When the reaction O-SiHMe2* + H2O → O-SiMe2(OH)* + H2 (co-reactant's ligand exchange; following O-H* + SiH2Me2 → O-SiHMe2* + H2; the grafted Si is bonded to one O of the surface) on α-cristobalite SiO2(101) surface with 4.9 single silanol groups/nm² (1.63 nm² surface cell) is calculated with r²SCAN+rVV10, the Si-O distance at the transition state (a bond that the reaction forms) is 1.80 Å, the H-O distance at the transition state (a bond that the reaction forms) is 1.52 Å, the H-H distance at the transition state (a bond that the reaction forms) is 1.09 Å, the O-H distance at the transition state (a bond that the reaction breaks, shorter of two) is 1.03 Å, the O-H distance at the transition state (a bond that the reaction breaks, longer of two) is 1.13 Å and the Si-H distance at the transition state (a bond that the reaction breaks) is 1.86 Å.